Sr5Sb2O2 (Pbam); r²SCAN+rVV10; net moment 0.00 μB per atom
Tl4PbI6 (P4/mnc); r²SCAN+rVV10; net moment 0.00 μB per atom
Co₈S₉Cl₆₀ (C2); r2SCAN; net moment 0.00 μB per atom
Rh₃Te₂ (Cmcm); r2SCAN; net moment 0.00 μB per atom
TiNb₂ (Fmmm); r2SCAN; net moment 0.00 μB per atom
LuBi(BO3)2 (R-3); r2SCAN; net moment 0.00 μB per atom
Tb₂Mg₃Si₃O₁₂ (I4₁/acd); r2SCAN (remark: 4f moments left out); net moment 0.00 μB per atom
NaMgSb (P6₃mc); r2SCAN; net moment 0.00 μB per atom
KLa4Ti3NbO15 (P-3); r2SCAN; net moment 0.00 μB per atom
Rb₂Na₃(CN₂)₂(N₃) (Fmmm); PBEsol; net moment 0.00 μB per atom
Li₂SeCl₆ (P312); r²SCAN+rVV10; net moment 0.00 μB per atom
Cs₂GeBr₂F₄ (I4/mmm); r²SCAN+rVV10; net moment 0.00 μB per atom